non-crystalline Ga-Zn oxide of metal composition Ga:Zn = 1:1, O atom (neighbours Ga at 1.86 Å (which has 4 O), Ga at 1.89 Å (4 O), Zn at 1.96 Å (4 O); 3.16 Å from the defect) at an O vacancy (charge +2; the missing O was bonded to 2 Ga and 1 Zn; nearest metals Zn at 2.7 Å, Ga at 2.7 Å, Ga at 3.1 Å, Zn at 3.7 Å and Ga at 3.8 Å), broadened by 1 eV, energy scale aligned to the experimental peak of ZnO by LAK with a full core hole on r2SCAN geometries (remark: such values missed their lab check; a learned potential made the glass) => O K-edge onset energy (σ = 0.25 Mb) 532.21 eV, O K-edge XAS intensity-weighted average energy (IWAE, 528–548 eV) 538.36 eV, energy position of peak 1 of 4 in the O K-edge X-ray absorption near-edge structure 533.7 eV, energy of the 2nd of 4 maxima in the oxygen K-edge X-ray absorption spectrum 535.5 eV, O K-edge photoabsorption peak location (no. 3 of 4) 540.2 eV, energy position of peak 4 of 4 in the O K-edge X-ray absorption near-edge structure 542.8 eV
monoclinic HfO2 (space group P21/c), Ca on Hf's site next to interstitial F, net spin 1 μB at charge -2 and 0 μB at charge -3, in a metastable form at charge -2 by HSE06 (remark: one charge is never the lowest (negative U); such barriers missed their lab check, and real ones can be far lower) => classical thermal barrier for electron capture from the 1D configuration-coordinate model, starting charge state -2 0.58 eV